Simulation summary

r2SCAN+rVV10 run on amorphous indium gallium silicon oxide (Ga/(In+Ga+Si) = 0.33, Si/(In+Ga+Si) = 0.1) (remark: a learned potential made the glass) finished: harmonic cV at 100 K = 0.182 J g⁻¹ K⁻¹, harmonic cV at 150 K = 0.264 J g⁻¹ K⁻¹, harmonic cV at 200 K = 0.328 J g⁻¹ K⁻¹, harmonic cV at 250 K = 0.376 J g⁻¹ K⁻¹, harmonic cV at 300 K = 0.412 J g⁻¹ K⁻¹, harmonic cV at 400 K = 0.459 J g⁻¹ K⁻¹
r2SCAN with HSE06's shift run on amorphous Ge39Se53S8 (remark: a learned potential made the glass) finished: n (λ = 1550 nm) = 2.721
r2SCAN+rVV10 run on a-SiON (39.8 at.% Si, 21.7 at.% O and 38.6 at.% N) (remark: a learned potential made the glass) finished: harmonic cV at 100 K = 0.177 J g⁻¹ K⁻¹, harmonic cV at 150 K = 0.328 J g⁻¹ K⁻¹, harmonic cV at 200 K = 0.468 J g⁻¹ K⁻¹, harmonic cV at 250 K = 0.592 J g⁻¹ K⁻¹, harmonic cV at 300 K = 0.696 J g⁻¹ K⁻¹, harmonic cV at 400 K = 0.854 J g⁻¹ K⁻¹
r2SCAN+rVV10 run on amorphous indium germanium silicon oxide (Ge/(In+Ge+Si) = 0.26, Si/(In+Ge+Si) = 0.23) (remark: a learned potential made the glass) finished: κ_min (Cahill-Pohl, 300 K) = 0.87 W/(m K), Cahill-Pohl minimum thermal conductivity at high temperature = 0.96 W/(m K), longitudinal sound speed cL = 4.77 km s⁻¹, transverse elastic wave velocity = 2.42 km s⁻¹
r2SCAN+rVV10 run on a-SiZrON (36.7 at.% Si, 4.1 at.% Zr, 14.2 at.% O and 45 at.% N) (remark: a learned potential made the glass) finished: harmonic cV at 100 K = 0.170 J g⁻¹ K⁻¹, harmonic cV at 150 K = 0.306 J g⁻¹ K⁻¹, harmonic cV at 200 K = 0.432 J g⁻¹ K⁻¹, harmonic cV at 250 K = 0.541 J g⁻¹ K⁻¹, harmonic cV at 300 K = 0.633 J g⁻¹ K⁻¹, harmonic cV at 400 K = 0.771 J g⁻¹ K⁻¹
r2SCAN+rVV10 run on a-SiAlON (33.4 at.% Si, 4.6 at.% Al, 39.1 at.% O and 23 at.% N) (remark: a learned potential made the glass; this method failed its lab check; its conductivities tend to be low) finished: κAF(100 K) = 0.445 W/(m K), κAF(150 K) = 0.681 W/(m K), κAF(200 K) = 0.858 W/(m K), κAF(250 K) = 0.989 W/(m K), κAF(400 K) = 1.23 W/(m K), κAF(500 K) = 1.31 W/(m K)
r2SCAN+rVV10 run on a-SiSrZrON (20 at.% Si, 11.8 at.% Sr, 7.4 at.% Zr, 49.3 at.% O and 11.6 at.% N) (remark: a learned potential made the glass; this method failed its lab check; its conductivities tend to be low) finished: κAF(600 K) = 0.762 W/(m K)
r2SCAN meta-GGA run on amorphous tantalum titanium niobium oxide (Ti/(Ta+Ti+Nb) = 0.36, Nb/(Ta+Ti+Nb) = 0.08) (remark: a learned potential made the glass) finished: dielectric constant κ (static) = 22.570